{"compound": "KLiF2", "space_group": "C2/m", "method": "HSE06 hybrid DFT", "remark": "doubtful: the cell and its end members may not have kept one structure", "energy of mixing from KF and LiF in the Fm-3m structure [meV/atom]": 92.14}